{"compound": "Sr3Cu4Zn7", "space_group": "C2/m, No. 12", "method": "r2SCAN", "mean Bader charge on strontium atoms [e]": 1.34, "mean Bader charge on copper atoms [e]": -0.52, "mean Bader charge on zinc atoms [e]": -0.27}
{"compound": "C9H12OS5", "space_group": "P-1, No. 2", "method": "r2SCAN+rVV10", "effective mass of holes at an angle of 20° to [1−10] [m₀]": 2.3, "effective mass of holes at an angle of 8° to [11−1] [m₀]": 4.7, "effective mass of holes at an angle of 17° to [111] [m₀]": 13}
{"compound": "Pb2PdBr6", "space_group": "P2_1/c, No. 14", "method": "r2SCAN with spin–orbit coupling", "energy separation of the spin-split valence bands [meV]": 0.00, "VB spin-splitting coefficient α [eV Å]": 0.00, "conduction band spin-splitting energy [meV]": 0.00, "spin-splitting coefficient αCB [eV Å]": 0.00}
{"compound": "ScPt2Au", "space_group": "P4/mmm, No. 123", "method": "r2SCAN", "zz component of the Sc electric-field-gradient tensor in its principal axis system [×10²¹ V/m²]": -0.91, "ηQ(Sc)": 0.00, "absolute value of the nuclear quadrupole coupling constant of scandium [MHz]": 4.83, "highest Sc NQR frequency [MHz]": 1.04}
{"compound": "stannite Cu2CdGeTe4", "method": "r2SCAN+rVV10 shifted to the HSE06 gap", "refractive index at 589 nm (E ⊥ c)": 3.04, "n (E ∥ c, λ = 589 nm)": 2.85}
{"compound": "Sr2Pd4ZnSn3", "space_group": "P-4m2, No. 115", "method": "r2SCAN", "minimum Pd–Sn interatomic distance [Å]": 2.64, "minimum Pd–Zn interatomic distance [Å]": 2.64, "minimum Sr–Pd interatomic distance [Å]": 3.50}
{"compound": "Am3CmV4O16", "space_group": "C222, No. 21", "method": "r2SCAN", "a-axis hole mass mh,a [m₀]": 14}
{"compound": "Zr2AuN", "space_group": "Cmcm, No. 63", "method": "r2SCAN", "ρλ along the worst axis [×10⁻¹⁶ Ω m²]": 43.7}
{"compound": "Rh2TiSb", "space_group": "I4/mmm, No. 139", "method": "r2SCAN", "volume-normalized absorption cross section of a small nanosphere in water (400–700 nm) [μm²/μm³]": 9.2, "volume-normalized absorption cross section of a small nanosphere in water (700–1350 nm) [μm²/μm³]": 4.2}
{"compound": "LiTl2Br3", "space_group": "Pnma, No. 62", "method": "r2SCAN+rVV10", "thallium 6s occupation number per atom": 1.9, "VBM-referenced center of mass of the occupied Tl 6s partial DOS [eV]": -3.66, "thallium 6p occupation number per atom": 0.8, "bromine 4p occupation number per atom": 5.5, "VBM-referenced center of mass of the occupied Br 4p partial DOS [eV]": -1.89}
{"compound": "MgZrPd4Zn2", "space_group": "P4/mmm, No. 123", "method": "r2SCAN", "plasma energy ħω_p [eV]": 5.31, "square root of the mean-square Fermi velocity [×10⁵ m/s]": 6.11, "figure of merit ρ0λ [×10⁻¹⁶ Ω m²]": 11.7, "lowest plasma frequency ωp [eV]": 3.94, "largest principal plasma frequency [eV]": 5.88, "resistivity–mean free path product along the best axis [×10⁻¹⁶ Ω m²]": 9.61}
{"compound": "La8CoRh2Pd", "space_group": "P2/m, No. 10", "method": "r2SCAN", "plasma energy ħω_p [eV]": 2.20, "square root of the mean-square Fermi velocity [×10⁵ m/s]": 2.58, "figure of merit ρ0λ [×10⁻¹⁶ Ω m²]": 29.4, "lowest plasma frequency ωp [eV]": 1.98, "largest principal plasma frequency [eV]": 2.57, "resistivity–mean free path product along the best axis [×10⁻¹⁶ Ω m²]": 22.8}
{"compound": "MnCoGe4", "space_group": "I4/m, No. 87", "method": "r2SCAN", "mean Bader charge on manganese atoms [e]": 0.61, "mean Bader charge on cobalt atoms [e]": -0.25, "mean Bader charge on germanium atoms [e]": -0.09}
{"compound": "PmRhTeO6", "space_group": "P-31c, No. 163", "method": "r2SCAN", "remark": "4f levels left out", "energy above hull (E_hull) [meV atom⁻¹]": 0.0, "calculated density [g/cm^3]": 6.60, "formation energy with SOC [eV per atom]": -1.881}
{"compound": "Ca5Rh3", "space_group": "P6_3/mcm, No. 193", "method": "r2SCAN", "volume-normalized absorption cross section of a small nanosphere in water (400–700 nm) [μm²/μm³]": 22, "volume-normalized absorption cross section of a small nanosphere in water (700–1350 nm) [μm²/μm³]": 6.6}
{"compound": "Sr2Ni3RhGe4", "space_group": "P-4m2, No. 115", "method": "r2SCAN", "modulus of elasticity in shear [GPa]": 48.3, "Young's modulus (Y) [GPa]": 124, "Poisson's ratio ν": 0.29, "calculated density [g/cm^3]": 7.05, "bulk modulus −V(∂P/∂V) [GPa]": 96.6, "universal anisotropy index A^U": 0.59}
{"compound": "MnPd4Pt", "space_group": "P2/m, No. 10", "method": "r2SCAN", "volume dependence of the magnetic moment, ∂ln m/∂ln V": 0.34, "bulk modulus −V(∂P/∂V) [GPa]": 181}
{"compound": "ScZrAu", "space_group": "Cmcm, No. 63", "method": "r2SCAN", "net magnetic moment μ [μB per atom]": 0.00}
{"compound": "Zr6CoSb2", "space_group": "P-62m, No. 189", "method": "r2SCAN", "zz component of the Co electric-field-gradient tensor in its principal axis system [×10²¹ V/m²]": 8.77, "ηQ(Co)": 0.00, "absolute value of the nuclear quadrupole coupling constant of cobalt [MHz]": 89.1, "highest Co NQR frequency [MHz]": 19.1, "zz component of the Sb electric-field-gradient tensor in its principal axis system [×10²¹ V/m²]": 0.57, "ηQ(Sb)": 0.00}
{"compound": "V4MoRu", "space_group": "P4/mmm, No. 123", "method": "r2SCAN", "vanadium 3d occupation number per atom": 3.9, "occupied V 3d band center relative to the Fermi level [eV]": -1.79, "molybdenum 4d occupation number per atom": 5.4, "occupied Mo 4d band center relative to the Fermi level [eV]": -2.28, "ruthenium 4d occupation number per atom": 7.3, "occupied Ru 4d band center relative to the Fermi level [eV]": -3.30}
{"compound": "Dy2NiSn6", "space_group": "Cmmm", "method": "r2SCAN", "tin 5p occupation number per atom": 2.7, "occupied Sn 5p band center relative to the Fermi level [eV]": -3.04}
{"compound": "Fe8Ge", "space_group": "I4/mmm, No. 139", "method": "r2SCAN", "mean Bader charge on iron atoms [e]": 0.05, "mean Bader charge on germanium atoms [e]": -0.42}
{"compound": "SrPd4SnAs2", "space_group": "P4/mmm, No. 123", "method": "r2SCAN", "ρλ along the worst axis [×10⁻¹⁶ Ω m²]": 23.1}
{"compound": "Ag6SeF5", "space_group": "C2/m, No. 12", "method": "r2SCAN", "average volume per atom [Å3/atom]": 15.3}
{"compound": "Li4MnF7", "space_group": "P-1, No. 2", "method": "r2SCAN+U", "NV (300 K) [cm^-3]": 4.3e+20, "splitting between the top valence band and the next same-spin band [eV]": 1.51, "splitting between the highest spin-up and highest spin-down valence states [eV]": 0.36}
{"compound": "BaGaF5", "space_group": "C2/c, No. 15", "method": "r2SCAN", "absolute value of the nuclear quadrupole coupling constant of gallium [MHz]": 39.3, "highest Ga NQR frequency [MHz]": 21.4}
{"compound": "Zr4CuZn", "space_group": "P4/mcc", "method": "r2SCAN", "electron count per formula unit in the interstitial region": 0.09}
{"compound": "Bi2CmTiNbO9", "space_group": "P2_1, No. 4", "method": "r2SCAN", "mean Bader charge on bismuth atoms [e]": 1.99, "average Bader charge of Cm [e]": 2.14, "mean Bader charge on titanium atoms [e]": 2.33, "mean Bader charge on niobium atoms [e]": 2.84, "mean Bader charge on oxygen atoms [e]": -1.25}
{"compound": "Ca2MgIr4P3", "space_group": "P-4m2, No. 115", "method": "r2SCAN", "absorptive part of the interband relative permittivity at 3 eV": 12, "absorptive part of the interband relative permittivity at 5 eV": 6.4}
{"compound": "C2H6Te2", "space_group": "C2/c, No. 15", "method": "r2SCAN+rVV10", "effective electron mass at 10° to the a* axis [m₀]": 0.16, "effective mass mn* for electrons 10° away from the c axis [m₀]": 3.1, "conduction-band effective mass along b [m₀]": 13}
{"compound": "Ca3AuGa2", "space_group": "Cmmm, No. 65", "method": "r2SCAN", "average volume per atom [Å3/atom]": 24.0}
{"compound": "Sr3In2N4", "space_group": "C2/c, No. 15", "method": "r2SCAN", "indium 5s occupation number per atom": 0.9, "VBM-referenced center of mass of the occupied In 5s partial DOS [eV]": -5.76, "indium 5p occupation number per atom": 1.3, "VBM-referenced center of mass of the occupied In 5p partial DOS [eV]": -3.44, "nitrogen 2p occupation number per atom": 4.5, "VBM-referenced center of mass of the occupied N 2p partial DOS [eV]": -1.49}